formula	symmetry	case	theory	remark	result
Y2Ir	Pnnm	-	r2SCAN	-	volume 26.0 Å^3/atom
Ni12Cu5Zn5InTe2	P4/mmm	-	r2SCAN	-	volume 13.4 Å^3/atom
Ni11Ir24In	Pmmm	-	r2SCAN	-	E_f 0.02 eV per atom
Cd2BeO3	Cmcm	-	r2SCAN	-	E_f -1.64 eV per atom
Ni2CoO6	Pnnm	-	r2SCAN	-	G 131 GPa; elastic modulus 331 GPa
Y2Zn6Th2O6S7	P-4m2	-	r2SCAN	-	E_f -2.33 eV per atom
SrAu2O4	I41/a	-	r2SCAN	-	magnetic moment per atom 0.00 μB/atom
Fe2Ga2S5	P-3m1	-	r2SCAN+rVV10	-	theoretical band gap 0.43 eV
Sc4Bi3Te	Cmmm	-	r2SCAN+rVV10	-	Wulff shape elongation 1.06; flatness of the crystal's equilibrium form 1; Wulff-averaged surface energy 0.62 J m⁻²; formation energy of a 5 nm nanoparticle -0.832 eV per atom; sphericity (Wulff construction) 0.81
Zr5As3O	P63/mcm	-	PBEsol	-	theoretical band gap 0.00 eV
CsYTiNbO6F	P21	-	HSE06	-	magnetic moment per atom 0.00 μB/atom
Mg3NiO4	Pm-3m	-	PET-OMat corrected by r2SCAN+U, by classical dynamics	an upper limit	log10 of the O tracer diffusion coefficient (or its upper bound) at 1200 K with 2% O vacancies, from MD with a DFT-corrected potential -8.31 cm²/s; log σ_ion (or upper bound) for O at T = 1200 K and 2% O-site vacancy concentration -2.82 log₁₀ of S/cm
ordered Sn0.5Ge0.5Se2	I-4	-	r2SCAN+rVV10	-	volume 29.0 Å^3/atom
NaCrMo2O8	C2/c	-	r2SCAN+U	-	maximum atomic magnetic moment μ_max 2.38 μ_B; magnetization 0.00 T; energy of the lowest non-ferromagnetic order relative to the ferromagnetic state -4 meV per magnetic atom
ZnInAlSnN4	P21	N vacancy	a hydrogen-like model (on r2SCAN+rVV10's band mass)	a hydrogen-like estimate	depth of the defect donor level below the conduction band edge (DD-RSH-CAM functional) 0.02 eV
Cu2HgAl2Te5	C222	point defect H_i	the study of a defect (r2SCAN+rVV10, against HSE06's band edges)	-	defect formation energy for a midgap Fermi level, minimized over the allowed atomic chemical potentials 1.49 eV